Simulation summary

Sr2Au3Ga in Pmm2
functional: DFT (PBEsol)
enthalpy of formation: -0.67 eV atom⁻¹

AuSeCl in No. 2
functional: HSE06+D3(BJ)
CBM effective mass: 0.32 m_0

W₅Ru in No. 65
functional: r2SCAN meta-GGA
mean density of states in a window of roughly ±0.2 eV centred on EF: 0.779 states/eV per atom
Drude plasma energy ħω_p averaged over directions: 6.710 eV
directionally averaged resistivity–mean free path product: 6.958 10⁻¹⁶ Ω m²

BaTiO3 in P21/m
functional: r2SCAN meta-GGA
theoretical density: 4.353 g/cm3
average distance from each atom to its closest neighbor: 1.980 angstrom
cell length b: 4.037 angstrom
lattice parameter c: 7.750 angstrom
β angle of the conventional unit cell: 112.8 deg
average distance from the Ba site to its 5 nearest neighbors: 2.659 angstrom
expt.: BaTiO3 (phase II): density 6.02 g/cm³ (calculated density, as from X-ray cell)

Ga₂PAs in No. 156, -1% biaxial strain in the (0001) plane
functional: GFN1-xTB (tight binding)
energy relative to the unstrained structure: 2.127 meV atom⁻¹
half-trace of the in-plane stress tensor (compression negative): -1.498 GPa

Au₂ZnSnS₄ in No. 121, on the lattice of Ag2ZnSnS4
functional: N12-SX
calculated bandgap energy: 0.36 eV

Al₃PSb₂ in No. 119, -4.5% biaxial strain in the (001) plane, other dimensions held
functional: TASK
calculated minimum vertical band gap: 1.612 eV

Zn₂Cu in No. 129, -2.4% biaxial strain in the (001) plane
functional: HISS
V/N: 13.4 Å³ per atom

NiAl in No. 12
functional: MEAM (force field)
remark: doubtful: it relaxed to a cell whose proportions differ from the given one's by over 8%
relative energy E_rel vs. the CsCl-type polymorph: 130.6 meV atom⁻¹

InB3N4 in P-43m
functional: GW (G₀W₀@PBEsol)
calculated bandgap energy: 4.58 eV

ScAgSn in No. 38
functional: DFT (PBEsol)
mean density of states in a window of roughly ±0.4 eV centred on EF: 0.584 states/eV per atom
highest Γ-point phonon frequency of the simulation cell: 224.9 cm-1

Li₂ClI in No. 122, +3% biaxial strain in the (001) plane
functional: DFT (PBEsol)
energy relative to the unstrained structure: 2.054 meV atom⁻¹
half-trace of the in-plane stress tensor (compression negative): 0.406 GPa

KNa2AuS2 in Pnnm
functional: DFT (PBEsol)
V/N: 27.8 Å³ per atom

BaSrS₂O₈ in No. 148
functional: MS-PBEl
V/N: 15.4 Å³ per atom

ScSb in No. 194, at 0.5 GPa
functional: r2SCAN meta-GGA
phonon contribution to the basal-plane electrical resistivity at 300 K: 18.80 μΩ·cm
phonon resistivity ρph parallel to c at T = 300 K: 30.46 μΩ·cm
λe-ph: 0.084
electron mean free path at 300 K: 27.51 nm

MgCdPb2P4 in I-4
functional: DFT-LDA
remark: doubtful: the gap is so narrow that the bands may be crossed or inverted
calculated bandgap energy: 0.04 eV